When a Ga atom (with a share of the trapped electrons; neighbours O at 1.96, 1.97 and 1.99 Å; nearest metal Zn at 2.54 Å; 1.52 Å from the defect) at an O vacancy (charge 0; the missing O was bonded to 1 In, 1 Ga and 1 Zn; nearest metals Ga at 1.5 Å, Zn at 1.7 Å, In at 2.4 Å, Zn at 3.2 Å and In at 3.7 Å) in In-Ga-Zn oxide (amorphous, 5:1:6 metal atomic ratio) is calculated with r2SCAN meta-GGA (remark: such values missed their lab check; a learned potential made the glass), the NQCC C_Q for Ga-71 is -21.9 MHz and the quadrupole asymmetry parameter η is 0.89.
When a C atom (bonded to 2 H, C and Al; one of 3 alike) of intact adsorbed AlEt3 on α-cristobalite SiO$_2$(101) slab with single (Q3) silanols at a coverage of 4.9 nm⁻² (coverage 0.61 per nm²) is calculated with PBEsol ΔSCF on r2SCAN+rVV10 geometries (remark: its lab check passed, but had no case like this), the carbon 1s ionisation energy referred to the adsorbate-free surface's vacuum level after calibration against a single measured line is 288.57 eV.
We ran RPBE-D3//r2SCAN+rVV10 on AlMe2Cl adsorbed on β-Si3N4(0001) with 6.0 Cl and 6.0 NH per nm² (coverage 0.67 per nm², reacted: split into AlCH3Cl2 (with Cl from the surface, unbound) and CH3 (on Si), 1 Al-C bond opened) (remark: not checked against measurements; counts from the monomer, though the vapour can be largely dimers; other products may be lower) and found that its reactive adsorption energy relative to the gas-phase molecule (negative = exothermic) is -1.03 eV.
We ran B2GP-PLYP-D3(BJ)//ωB97X-D3(BJ) on the gas-phase dissociative ionization e⁻ + InMe2(PH3) → InMe(PH3)⁺ + CH3 + 2 e⁻ (remark: not checked against measurements) and found that its thermochemical threshold E$_{th}$(0 K) is 7.86 eV.
When Si–N bond scission by NH$_4$⁺/HF$_2$⁻ in water for the Si(NH$_2$)$_3$-NH$_2$ cluster model of silicon nitride (3 further explicit waters, etchant at 1 mol/L, its parts already together, associative path) is calculated with LC-ωPBE-D3(BJ)/SMD//B3LYP-D4 (remark: this method missed its lab check), the ΔG of the product complex vs. separated reactants (25 °C) is -84.4 kJ mol⁻¹.
When CaTiO$_3$ (perovskite, 8 f.u. cell, 4 Sn in place of Ti) (one quasi-random cell, stress-free, space group P1) is calculated with r2SCAN+rVV10 (remark: not checked against measurements), the calculated band gap is 3.51 eV.
We ran PBEsol + Boltzmann transport with a constant mean free path on Rb$_3$Au$_7$ in Cmmm (r2SCAN structure, axes a < c < b) (remark: not checked against measurements) and found that its Δρ$_⊥$/ρ$_0$ (orbital, averaged over three axes, Bλ = 100 T·nm) is 2.5 %, its Δρ$_⊥$/ρ$_0$ (orbital, averaged over three axes, Bλ = 1000 T·nm) is 63 %, its longitudinal orbital MR ratio [ρ(B) − ρ(0)]/ρ(0) at Bℓ = 100 T nm, three-axis mean is 0.94 % and its longitudinal orbital MR ratio [ρ(B) − ρ(0)]/ρ(0) at Bℓ = 1000 T nm, three-axis mean is 18 %.
We ran RPBE//r2SCAN+rVV10 on the reaction O-H* + HfCl4 → O-HfCl3* + HCl (first ligand exchange) on hydroxylated ZrO$_2$ (monoclinic) (001), 7.5 bridging OH/nm^2 (1.07 nm² cell) (remark: not checked against measurements) and found that its adsorption energy before reaction, E(adsorbed) − E(separated) is -0.59 eV, its energy of reaction between isolated reactants and isolated products is 0.11 eV, its energy change from the separated reactants to the separated products, at the energetically preferred site found is -0.58 eV, its reaction energy ΔE, separated reactants → adsorbed products (before desorption) is 0.27 eV and its desorption energy of the gaseous product is -0.16 eV.
When an O atom (neighbours Zn at 2.02 Å (which has 4 O), In at 2.10 Å (5 O), In at 2.32 Å (6 O), In at 2.57 Å (7 O); 2.91 Å from the defect) at an O vacancy (charge +1; the missing O was bonded to 2 In and 1 Ga; nearest metals Ga at 1.9 Å, In at 2.2 Å, In at 2.6 Å, In at 3.5 Å and In at 3.7 Å) in In-Ga-Zn oxide (amorphous, 3:1:1 metal atomic ratio) is calculated with LAK on r2SCAN geometries (remark: not checked against measurements; a learned potential made the glass; it may ionize in a larger cell; this form is never the stable one in HSE06), the isotropic ¹⁷O hyperfine constant a$_{iso}$ is -59.1 MHz, the ¹⁷O hyperfine principal value (smallest in magnitude) is -51.9 MHz, the principal ¹⁷O hyperfine coupling constant of intermediate magnitude is -52.2 MHz and the oxygen-17 principal hyperfine parameter A of largest magnitude is -73.0 MHz.
When the gas-phase dissociation As(vinyl) → As + C2H3 is calculated with r2SCAN-D4//ωB97X-D3(BJ) (remark: not checked against measurements), the ΔE$_{diss}$(0 K) is 2.86 eV.
When In- and Nb-codoped o-ZrO$_2$ (Pca2₁), In at 3.12% and Nb at 3.12% of the cation sublattice (stress-free, one quasi-random Zr30InNbO64 cell, single domain, axis 1 the long one and 3 along the polarization as counted from fluorite) is calculated with DFT-LDA (remark: not checked against measurements), the stiffness coefficient C11 is 393 GPa, the stiffness coefficient C22 is 389 GPa, the stiffness coefficient C33 is 369 GPa, the stiffness coefficient C23 is 132 GPa, the stiffness coefficient C13 is 125 GPa and the stiffness coefficient C12 is 162 GPa.
We ran LAK + Boltzmann transport with a constant relaxation time on D022 Al3Ta in I4/mmm (r2SCAN structure) (remark: the same calculation in r2SCAN missed its lab check on Hall coefficients for a constant mean free path; the mean Hall coefficient's sign depends on the scattering that is assumed) and found that its weak-field ordinary Hall coefficient at 295 K with the magnetic field along the a axis is -48.3 ×10⁻¹⁰ m³/C, its weak-field ordinary Hall constant at 295 K for a c-axis field (positive if hole-like) is 29.0 ×10⁻¹⁰ m³/C and its ordinary R$_H$ at 295 K (low-field limit, directional average, negative if electron-like) is -22.5 ×10⁻¹⁰ m³/C.